Nb₂Mn₃Pt intermetallic (R-3m, no. 166), Pd dopant on a Pt site, 1 in 4 by vdW-DF3-opt1 -> density of states within about 0.4 eV of the Fermi level 1.114 states/eV per atom
Ti₂VB₂ (titanium vanadium boride) (P4/mbm, no. 127), neutral He interstitial, 30-atom cell by LAK -> density of states within about 0.4 eV of the Fermi level 0.735 states/eV per atom
MgSc2Co (P4/mmm) by LDA (remark: doubtful: it includes the strain energy of another functional's geometry) -> formation energy -0.25 eV/atom
La₂AuGe (lanthanum gold germanide) (P4/mmm, no. 123) by HSE06 -> density of states within about 0.4 eV of the Fermi level 0.600 states/eV per atom
BaLaZn2Si2 (P-3m1), (11-20) surface, 4.2 Å film by HSE06 -> calculated band gap 0.00 eV
LaZn₄Ga₂ intermetallic (P2/m, no. 10) by PBEsol -> calculated band gap 0.00 eV
Sr₂ZrGeO₆ (Fm-3m, no. 225), Al dopant on a Ge site, 1 in 4 by r²SCAN+D3(BJ)-ATM (remark: doubtful) -> net spin moment of the cell 0.333 μB, largest spin moment on one atom 0.031 μB
TaAu5, (10-10) film, about 13 Å thick ({11-20} on the underlying hexagonal axes), with Hg for the outermost Au by LDA -> density of states within about 0.2 eV of the Fermi level 0.552 states/eV per atom
Sc₂AlN (scandium aluminum nitride) (P6₃/mmc, no. 194) by HSE06 -> elastic constant C33 244.3 GPa, elastic constant C44 84.39 GPa, Poisson's ratio (Hill average) 0.200
Sc₆AlN₇ (scandium aluminum nitride) (Immm, no. 71) by rSCAN (remark: doubtful: it includes the strain energy of another functional's geometry) -> formation energy -2.06 eV/atom
CaLa4Ag5 (P4/mmm), (110) surface, 10.5 Å film by r2SCAN -> mean distance to the nearest neighbour 3.112 Å, distance between the film's outermost nuclei 8.351 Å, shortest distance between two atoms 3.065 Å
GeI₂ (R-3m, no. 166), nanosheet, 2 layers by r²SCAN+rVV10 -> electron affinity 3.64 eV